Simulation summary

monoclinic ZrO₂, Ti(Zr)-N(O) associate by PBE0 -> ε(+4/+3) − E_v 1.48 eV, ε(+3/+2) − E_v 2.32 eV, ε(+2/−1) − E_v 2.38 eV, ε(−1/−2) − E_v 4.48 eV